Calculated properties

| formula | system | theory | remark | result |
|---|---|---|---|---|
| oxygen incorporated at one Si lattice site 2.5 Å beneath the Si-terminated (112) surface of MoSi2 (tetragonal) | - | rev-vdW-DF2 | metastable, as a structure with a displaced host atom lies over 1 eV lower | h_O above the clean-surface top atomic plane -2.83 Å; Δr(O) relative to the lattice site 0.46 Å; shortest d(O–Mo) 2.15 Å; shortest d(O–Si) 2.25 Å; q_Bader(O) -1.05 e; Δr_max (host atoms) 0.34 Å |
| Cu(110) slab with a single O-for-Cu substitution at 2.5 Å depth | O moves off-site on relaxation | rev-vdW-DF2 | - | h_O above the clean-surface top atomic plane -3.11 Å; Δr(O) relative to the lattice site 0.87 Å; shortest d(O–Cu) 2.04 Å; q_Bader(O) -0.97 e; Δr_max (host atoms) 0.12 Å |
| transition state of oxygen in-diffusion at the silicon-terminated NbSi2(10-12) surface | weakest-bound atom of a 4.9 atoms/nm² O adlayer (5 per supercell), between its preferred adsorption site and its preferred subsurface site in the top 2.15 Å, others still adsorbed | rev-vdW-DF2 | the saddle leads to a state with another adatom moved | h_O above the clean-surface top atomic plane -0.99 Å; shortest d(O–Si) 1.78 Å; distance between O and its nearest O neighbour in the adsorbed layer 2.35 Å; q_Bader(O) -1.56 e |
| subsurface interstitial O under the Ru/Si-terminated CsCl-type RuSi(110) surface | weakest-bound of 4 O_ads per cell (5.5 nm⁻²) taken to its lowest-energy site with depth between 2.15 and 4.3 Å, the rest remaining O_ads | rev-vdW-DF2 | the layer reconstructs the surface, and other reconstructions may be lower | h_O above the clean-surface top atomic plane -2.98 Å; shortest d(O–Si) 1.77 Å; shortest d(O–Ru) 2.06 Å; distance between O and its nearest O neighbour in the adsorbed layer 4.71 Å; q_Bader(O) -1.49 e |
| saddle-point configuration for an inward O hop at the (Al,Sc)-terminated Al3Sc(111) surface | the most weakly bound atom of an adsorbed layer of 10.3 O atoms/nm² (9 per cell), with the others left on the surface, between its most stable site up to 2.15 Å deep and that 2.15 to 4.3 Å deep | rev-vdW-DF2 | the layer reconstructs the surface, and other reconstructions may be lower | h_O above the clean-surface top atomic plane -1.29 Å; shortest d(O–Al) 1.86 Å; shortest d(O–Sc) 2.27 Å; distance between O and its nearest O neighbour in the adsorbed layer 2.53 Å; q_Bader(O) -1.79 e |
| O_Ir defect 0.3 Å beneath the Al/Ir-terminated (110) surface of IrAl | O moves off-site on relaxation | rev-vdW-DF2 | metastable, as the impurity lies lower away from the site | h_O above the clean-surface top atomic plane 0.99 Å; Δr(O) relative to the lattice site 2.25 Å; shortest d(O–Al) 1.75 Å; shortest d(O–Ir) 2.00 Å; q_Bader(O) -1.18 e; Δr_max (host atoms) 0.18 Å |
| Si-terminated tetragonal WSi2(112) with O substituted for one first-layer Si atom | O moves off-site on relaxation | rev-vdW-DF2 | - | h_O above the clean-surface top atomic plane 0.31 Å; Δr(O) relative to the lattice site 1.91 Å; shortest d(O–Si) 1.65 Å; shortest d(O–W) 2.03 Å; q_Bader(O) -1.33 e; Δr_max (host atoms) 0.31 Å |